With HSE06 ΔSCF on r²SCAN geometries, we obtain for the metal atom (of those within 4 Å) whose 1s level changes most at interstitial H (charge +1) in a-InGaZnO4 (low density, 4.75 g/cc) (remark: not checked against measurements; a learned potential made the glass; some sites aren't minima in HSE06; some sites include a lasting rearrangement of the glass) a scatter (1σ) of the core-level Zn 2p binding-energy shift (over 11 sites where that is Zn) of 0.34 eV.